r2SCAN on r2SCAN+rVV10 geometries gives an N atom (in NH2; bonded to 2 H, and to Ti of the surface; accepting an H bond from O) of the adsorbed product of the step NH3 → NH2* + H* (NH3 dissociates at a bond to H) on bare r-TiO2(110) (rutile phase) (at a coverage of 0.87/nm²) (remark: the product may have lower forms) a ground-state Bader charge of N of -1.28 e, a Bader charge of N with the core hole (hole charge included) of -1.23 e and an adsorbate's uptake of Bader electrons in response to core ionisation (overstates the charge transfer) of 0.42.
r2SCAN on r2SCAN+rVV10 geometries gives an N atom (in C6H18N3Ti; bonded to 2 C and Ti; one of 2 alike) of the adsorbed product of the step Ti(NMe2)4 → Ti(NMe2)3* + NMe2* on clean GaAs(110) slab (at a coverage of 0.74/nm²) (remark: the product may have lower forms) a ground-state Bader charge of N of -1.23 e and a spread of the N 1s initial-state shifts across like atoms (highest minus lowest) of 0.06 eV.
r2SCAN on r2SCAN+rVV10 geometries predicts that an N atom (in C12H29N3Ta; bonded to 2 C and Ta; one of 2 alike) of the adsorbed product of the step N-H* + Ta(NtBu)(NEt2)3 → N-Ta(NtBu)(NEt2)2* + HNEt2 on β-Si3N4(0001) (6.0 NH2/nm², 6.0 NH/nm²) (at a coverage of 0.67/nm²) (remark: the product may have lower forms) has a ground-state Bader charge of N of -1.29 e, a Bader charge of N with the core hole (hole charge included) of -1.19 e, an adsorbate's uptake of Bader electrons in response to core ionisation (overstates the charge transfer) of 0.15 and a spread of the N 1s initial-state shifts across like atoms (highest minus lowest) of 0.10 eV.
r2SCAN on r2SCAN+rVV10 geometries predicts that an N atom (in N2, which has no bond to the surface; bonded to N; one of 2 alike) of reacted N2O (split into N2 (with no bond to the surface) and O (on Si)) on Si0.5Ge0.5(100)-p(2×2) (clean, asymmetric-dimer model) (at a coverage of 0.82/nm²) (remark: one random arrangement of the alloy; other products may be lower) has a ground-state Bader charge of N of -0.05 e.
r²SCAN predicts that the complex formed by calcium on the gallium site and silicon on the gallium site in wurtzite GaN (q = 0) has a Bader charge of one N atom 1.2 Å from the defect center of -1.94 e, an avg. Bader charge (2 N sites, 2.4 Å from defect center) of -1.85 e, a Bader charge of one Ga atom 2.7 Å from the defect center of 1.61 e, a Bader charge of one N atom 2.7 Å from the defect center of -1.67 e, a Bader charge of one N atom 2.8 Å from the defect center of -1.67 e and a Bader charge of one N atom 3.3 Å from the defect center of -1.85 e.
r2SCAN on r2SCAN+rVV10 geometries predicts that an N atom (in C4H12NO3Si; bonded to H, C and Si; accepting an H bond from O, donating an H bond to O) of the adsorbed product of the step O-SiH2(NHtBu)* + O3 → O-SiH(NHtBu)(OOOH)* (earlier: SiH2(NHtBu)2 binds at O-H and loses NHtBu as tBuNH2) on α-cristobalite SiO2(101) with 4.9 Q³ silanols/nm² (at a coverage of 0.61/nm²) (remark: the product may have lower forms) has a ground-state Bader charge of N of -1.56 e, a Bader charge of N with the core hole (hole charge included) of -1.37 e and an adsorbate's uptake of Bader electrons in response to core ionisation (overstates the charge transfer) of 0.16.
r2SCAN on r2SCAN+rVV10 geometries predicts that an N atom (in C4H12N2Si; bonded to 2 C and Si, and to Ir of the surface) of reacted SiH2(NMe2)2 (split into C4H12N2Si (on Ir and O), H (on O) and H (on Ir)) on Ir(111), with a quarter layer of O in fcc hollows (2×2) (coverage 0.98 per nm²) (remark: other products may be lower) has a ground-state Bader charge of N of -1.37 e, a Bader charge of N with the core hole (hole charge included) of -1.27 e and an adsorbate's uptake of Bader electrons in response to core ionisation (overstates the charge transfer) of 0.67.